With HSE06, we obtain for In on P's site near the interface of Al2O3 on In-terminated InP(001) (7.8 Å into the InP from interface 2, the lower cation-terminated (001) face of InP against Al2O3, at a site bonded to 4 In) (remark: one site in one model; a metastable level; includes a wider rearrangement of the stack; this method missed its lab check; includes rebonding) an E_T,vert(+3→+2) − E_V(InP) of 0.62 eV, an E(q = +2, geometry of q = +3) − E(q = +2, relaxed geometry) of 0.53 eV, an E_T,vert(+2→+3) − E_V(InP) of -0.28 eV, an E(q = +3, geometry of q = +2) − E(q = +3, relaxed geometry) of 0.37 eV and a configuration-coordinate difference ΔQ between the +3 and +2 charge states of 12.9 amu^½ Å.